compound & symmetry & functional & result \\
\hline
NiTa$_{3}$Te$_{4}$ & C2/m & r²SCAN+rVV10 & mass per unit volume 9.35 g/cm^3; cohesive energy E$_{c}$ 5.32 eV per atom; DOS at the Fermi level 0.467 per eV per atom \\
Tc$_{2}$Pt & P$\bar{6}$2m & GGA-PBE & magnetic moment per atom 0.00 μ_B/atom \\
Y$_{4}$Co$_{5}$ & C2/m & GGA-PBE & maximum local magnetic moment 1.48 μ_B; saturation magnetic polarisation J$_{s}$ 0.00 T; absolute value of the spin polarization at E$_{F}$ 0.0 %; E(lowest non-FM order) − E(FM) -3 meV per magnetic atom \\
NaMnCrTe$_{2}$ & I$\bar{4}$m2 & r²SCAN+rVV10 & maximum local magnetic moment 4.09 μ_B; saturation magnetic polarisation J$_{s}$ 0.00 T; E(lowest non-FM order) − E(FM) -473 meV per magnetic atom \\
KScSiO$_{4}$ & I$\bar{4}$ & r²SCAN & volume 17.5 Å³ per atom \\
CdClF & R-3m & r²SCAN & mass per unit volume 4.81 g/cm^3; cohesive energy E$_{c}$ 2.94 eV per atom \\
YB2Se & I4/mmm & GGA-PBE & E$_{form}$ -0.67 eV per atom \\
RuPS & P2$_{1}$/c & GGA-PBE & calculated lowest direct bandgap 1.09 eV \\